Calculated properties

GeB4CO6 (space group F-43m); r²SCAN; net spin moment 0.00 μ_B/atom
InMoN2 (space group C2/m, monoclinic); r²SCAN; net spin moment 0.00 μ_B/atom
PbSn6GeS8 (space group Pm); r2SCAN+rVV10; net spin moment 0.00 μ_B/atom
Ba2CuSe3 (space group P4/nmm, tetragonal); HSE; net spin moment 0.00 μ_B/atom